Q: What does r²SCAN give for Mg$_7$Ni$_2$In$_2$ (Immm)?
A: The absorption cross section per particle volume (C$_{abs}$/V) for a small sphere immersed in water, 400 to 700 nm is 10 μm²/μm³ and the absorption cross section per particle volume (C$_{abs}$/V) for a small sphere immersed in water, 700 to 1350 nm is 5.0 μm²/μm³.

Q: What does r²SCAN give for BaRuZn$_3$ (Pm-3m)?
A: The absorption cross section per particle volume (C$_{abs}$/V) for a small sphere immersed in water, 400 to 700 nm is 24 μm²/μm³ and the absorption cross section per particle volume (C$_{abs}$/V) for a small sphere immersed in water, 700 to 1350 nm is 15 μm²/μm³.

Q: What does r²SCAN give for SrZrPt$_2$Zn$_2$ (P-3m1)?
A: The absorption cross section per particle volume (C$_{abs}$/V) for a small sphere immersed in water, 400 to 700 nm is 20 μm²/μm³ and the absorption cross section per particle volume (C$_{abs}$/V) for a small sphere immersed in water, 700 to 1350 nm is 4.6 μm²/μm³.

Q: What does r²SCAN give for Au$_4$AlSn (C2/m)?
A: The absorption cross section per particle volume (C$_{abs}$/V) for a small sphere immersed in water, 400 to 700 nm is 13 μm²/μm³ and the absorption cross section per particle volume (C$_{abs}$/V) for a small sphere immersed in water, 700 to 1350 nm is 2.8 μm²/μm³.

Q: What does r²SCAN give for Ag$_6$Ga (R-3m)?
A: The absorption cross section per particle volume (C$_{abs}$/V) for a small sphere immersed in water, 400 to 700 nm is 30 μm²/μm³ and the absorption cross section per particle volume (C$_{abs}$/V) for a small sphere immersed in water, 700 to 1350 nm is 1.3 μm²/μm³.

Q: What does r²SCAN give for Nb$_2$Co$_3$Rh$_3$ (Pmmm)?
A: The absorption cross section per particle volume (C$_{abs}$/V) for a small sphere immersed in water, 400 to 700 nm is 6.4 μm²/μm³ and the absorption cross section per particle volume (C$_{abs}$/V) for a small sphere immersed in water, 700 to 1350 nm is 2.2 μm²/μm³.

Q: What does r²SCAN give for Sc$_3$Hf$_4$N$_8$ (C2/m)?
A: The absorption cross section per particle volume (C$_{abs}$/V) for a small sphere immersed in water, 400 to 700 nm is 5.1 μm²/μm³ and the absorption cross section per particle volume (C$_{abs}$/V) for a small sphere immersed in water, 700 to 1350 nm is 19 μm²/μm³.

Q: What does r²SCAN give for YPd$_6$Cu$_6$ (Immm)?
A: The absorption cross section per particle volume (C$_{abs}$/V) for a small sphere immersed in water, 400 to 700 nm is 16 μm²/μm³ and the absorption cross section per particle volume (C$_{abs}$/V) for a small sphere immersed in water, 700 to 1350 nm is 5.5 μm²/μm³.

Q: What does r²SCAN give for TiPdP (P-62m)?
A: The absorption cross section per particle volume (C$_{abs}$/V) for a small sphere immersed in water, 400 to 700 nm is 13 μm²/μm³ and the absorption cross section per particle volume (C$_{abs}$/V) for a small sphere immersed in water, 700 to 1350 nm is 4.6 μm²/μm³.

Task: estimate the r²SCAN result for NaSrPt$_6$B$_2$ (P6/mmm).
Answer: absorption cross section per particle volume (C$_{abs}$/V) for a small sphere immersed in water, 400 to 700 nm 18 μm²/μm³ and absorption cross section per particle volume (C$_{abs}$/V) for a small sphere immersed in water, 700 to 1350 nm 4.2 μm²/μm³

Q: What does r²SCAN give for LaGa$_2$Al$_6$ (P4/mmm)?
A: The absorption cross section per particle volume (C$_{abs}$/V) for a small sphere immersed in water, 400 to 700 nm is 7.1 μm²/μm³ and the absorption cross section per particle volume (C$_{abs}$/V) for a small sphere immersed in water, 700 to 1350 nm is 2.4 μm²/μm³.

Q: What does r²SCAN give for Y$_4$Ru$_3$Au (P4/mmm)?
A: The absorption cross section per particle volume (C$_{abs}$/V) for a small sphere immersed in water, 400 to 700 nm is 20 μm²/μm³ and the absorption cross section per particle volume (C$_{abs}$/V) for a small sphere immersed in water, 700 to 1350 nm is 5.8 μm²/μm³.

Q: What does r²SCAN+rVV10 give for La8Sn3Te4S (R-3m)?
A: The absorption cross section per particle volume (C$_{abs}$/V) for a small sphere immersed in water, 400 to 700 nm is 16 μm²/μm³ and the absorption cross section per particle volume (C$_{abs}$/V) for a small sphere immersed in water, 700 to 1350 nm is 6.9 μm²/μm³.

Task: estimate the r²SCAN+rVV10 result for Ni$_2$AsSe$_3$ (P-3m1).
Answer: absorption cross section per particle volume (C$_{abs}$/V) for a small sphere immersed in water, 400 to 700 nm 16 μm²/μm³ and absorption cross section per particle volume (C$_{abs}$/V) for a small sphere immersed in water, 700 to 1350 nm 4.2 μm²/μm³

Task: estimate the r²SCAN result for RhInSn (F-43m).
Answer: absorption cross section per particle volume (C$_{abs}$/V) for a small sphere immersed in water, 400 to 700 nm 19 μm²/μm³ and absorption cross section per particle volume (C$_{abs}$/V) for a small sphere immersed in water, 700 to 1350 nm 7.1 μm²/μm³

Q: What does r²SCAN give for Zr$_2$Ta$_2$Ru (I4/mmm)?
A: The absorption cross section per particle volume (C$_{abs}$/V) for a small sphere immersed in water, 400 to 700 nm is 13 μm²/μm³ and the absorption cross section per particle volume (C$_{abs}$/V) for a small sphere immersed in water, 700 to 1350 nm is 5.0 μm²/μm³.

Task: estimate the r²SCAN result for YPt$_4$Ga$_2$ (P4$_2$/mnm).
Answer: absorption cross section per particle volume (C$_{abs}$/V) for a small sphere immersed in water, 400 to 700 nm 15 μm²/μm³ and absorption cross section per particle volume (C$_{abs}$/V) for a small sphere immersed in water, 700 to 1350 nm 4.8 μm²/μm³

Q: What does r²SCAN+rVV10 give for BaGeP (Pmma)?
A: The absorption cross section per particle volume (C$_{abs}$/V) for a small sphere immersed in water, 400 to 700 nm is 16 μm²/μm³ and the absorption cross section per particle volume (C$_{abs}$/V) for a small sphere immersed in water, 700 to 1350 nm is 14 μm²/μm³.

Q: What does r²SCAN give for La2Ir5B4 (Fmmm)?
A: The absorption cross section per particle volume (C$_{abs}$/V) for a small sphere immersed in water, 400 to 700 nm is 12 μm²/μm³ and the absorption cross section per particle volume (C$_{abs}$/V) for a small sphere immersed in water, 700 to 1350 nm is 3.6 μm²/μm³.

Q: What does r²SCAN give for La$_2$Au$_4$SnSb (P-3m1)?
A: The absorption cross section per particle volume (C$_{abs}$/V) for a small sphere immersed in water, 400 to 700 nm is 17 μm²/μm³ and the absorption cross section per particle volume (C$_{abs}$/V) for a small sphere immersed in water, 700 to 1350 nm is 6.2 μm²/μm³.

Q: What does r²SCAN give for NiCu$_2$Au (P4/mmm)?
A: The absorption cross section per particle volume (C$_{abs}$/V) for a small sphere immersed in water, 400 to 700 nm is 20 μm²/μm³ and the absorption cross section per particle volume (C$_{abs}$/V) for a small sphere immersed in water, 700 to 1350 nm is 4.2 μm²/μm³.

Q: What does r²SCAN+rVV10 give for La$_2$YSb$_3$ (P-3m1)?
A: The absorption cross section per particle volume (C$_{abs}$/V) for a small sphere immersed in water, 400 to 700 nm is 12 μm²/μm³ and the absorption cross section per particle volume (C$_{abs}$/V) for a small sphere immersed in water, 700 to 1350 nm is 4.8 μm²/μm³.

Task: estimate the r²SCAN+rVV10 result for SrBi$_3$ (C2/m).
Answer: absorption cross section per particle volume (C$_{abs}$/V) for a small sphere immersed in water, 400 to 700 nm 13 μm²/μm³ and absorption cross section per particle volume (C$_{abs}$/V) for a small sphere immersed in water, 700 to 1350 nm 3.8 μm²/μm³

Task: estimate the r²SCAN+rVV10 result for Ta$_2$CTe$_2$ (R-3m).
Answer: absorption cross section per particle volume (C$_{abs}$/V) for a small sphere immersed in water, 400 to 700 nm 12 μm²/μm³ and absorption cross section per particle volume (C$_{abs}$/V) for a small sphere immersed in water, 700 to 1350 nm 4.3 μm²/μm³

Q: What does r²SCAN give for NbNiAuZn (P4mm)?
A: The absorption cross section per particle volume (C$_{abs}$/V) for a small sphere immersed in water, 400 to 700 nm is 17 μm²/μm³ and the absorption cross section per particle volume (C$_{abs}$/V) for a small sphere immersed in water, 700 to 1350 nm is 4.8 μm²/μm³.

Q: What does r²SCAN give for La2Pt6ZnB (R-3m)?
A: The absorption cross section per particle volume (C$_{abs}$/V) for a small sphere immersed in water, 400 to 700 nm is 14 μm²/μm³ and the absorption cross section per particle volume (C$_{abs}$/V) for a small sphere immersed in water, 700 to 1350 nm is 4.2 μm²/μm³.

Task: estimate the r²SCAN result for PdGa$_5$ (P2$_1$/m).
Answer: absorption cross section per particle volume (C$_{abs}$/V) for a small sphere immersed in water, 400 to 700 nm 9.5 μm²/μm³ and absorption cross section per particle volume (C$_{abs}$/V) for a small sphere immersed in water, 700 to 1350 nm 3.3 μm²/μm³

Q: What does r²SCAN give for NbZn$_5$ (Cmmm)?
A: The absorption cross section per particle volume (C$_{abs}$/V) for a small sphere immersed in water, 400 to 700 nm is 11 μm²/μm³ and the absorption cross section per particle volume (C$_{abs}$/V) for a small sphere immersed in water, 700 to 1350 nm is 6.0 μm²/μm³.

Task: estimate the r²SCAN result for Hf$_3$TiC$_2$Se$_2$ (P3m1).
Answer: absorption cross section per particle volume (C$_{abs}$/V) for a small sphere immersed in water, 400 to 700 nm 20 μm²/μm³ and absorption cross section per particle volume (C$_{abs}$/V) for a small sphere immersed in water, 700 to 1350 nm 5.6 μm²/μm³

Q: What does r²SCAN give for LuB4 (P4/mbm)?
A: The absorption cross section per particle volume (C$_{abs}$/V) for a small sphere immersed in water, 400 to 700 nm is 20 μm²/μm³ and the absorption cross section per particle volume (C$_{abs}$/V) for a small sphere immersed in water, 700 to 1350 nm is 8.0 μm²/μm³.

Task: estimate the r²SCAN result for Sc$_4$IrZnGa$_2$ (R-3m).
Answer: absorption cross section per particle volume (C$_{abs}$/V) for a small sphere immersed in water, 400 to 700 nm 15 μm²/μm³ and absorption cross section per particle volume (C$_{abs}$/V) for a small sphere immersed in water, 700 to 1350 nm 5.9 μm²/μm³

Task: estimate the r²SCAN+rVV10 result for La3SnSb (Cmmm).
Answer: absorption cross section per particle volume (C$_{abs}$/V) for a small sphere immersed in water, 400 to 700 nm 16 μm²/μm³ and absorption cross section per particle volume (C$_{abs}$/V) for a small sphere immersed in water, 700 to 1350 nm 6.5 μm²/μm³